Compound, System, Theory, Remark, Result
reaction Ru(EtCp)(dmpd)* → Ru(dmpd)* + (EtCp)* on Ru(0001) precovered with 0.6 (EtCp) per nm², "1.59 nm² cell, dmpd: 2,4-dimethylpentadienyl", rev-vdW-DF2, this method missed its lab check on clean surfaces' barriers; any barrier to entering the layer is left out; DFT didn't follow the whole path; the saddle is mainly another motion than the bond's breaking, transition-state energy relative to the gas-phase reactant -0.17 eV
H2O* → OH* + H* on Mo(110) precovered with 15.2 O/nm², 1.12 nm² cell, rev-vdW-DF2, "this method missed its lab check on clean surfaces' barriers; the barrier may be too high, as the path starts above the reactants' lowest state; the surface itself rearranges; the layer rearranges into a higher form than its reference, and a lower one may exist", "transition-state energy relative to the gas-phase reactant 3.16 eV; change in transition-state energy from the clean surface, with both energies relative to the gas 3.47 eV"
bond-breaking step CH3OH* → CH2OH* + hydrogen adatom on rhodium (111) with a preadsorbed CH2CHCH2 density of 3.0 nm⁻², 1.01 nm² cell, RPBE//rev-vdW-DF2, any barrier to entering the layer is left out, transition-state energy relative to the gas-phase reactant 1.30 eV